Calculated properties

1. TaLiO$_3$ [Cmcm], (010) surface plane, 15.0-Å-thick slab: PET-OMat-S (machine-learned potential) surface energy per unit area 2.7 J m-2
2. NiAs-type NiTe, (10$\bar{1}$0) surface plane, 13.8-Å-thick slab: GGA-PBEsol surface energy per unit area 0.6 J m-2
3. ZnGeN$_2$ [P2$_1$/c], (010) surface plane, 12.7-Å-thick slab: PET-OMAD-S+D3(BJ) (machine-learned potential) surface energy per unit area 1.7 J m-2
4. SnGeSSe [Pmc2$_1$], (110) surface plane, 14.6-Å-thick slab: GGA-PBE (remark: doubtful: it includes the strain energy of another functional's geometry) surface energy per unit area 0.3 J m-2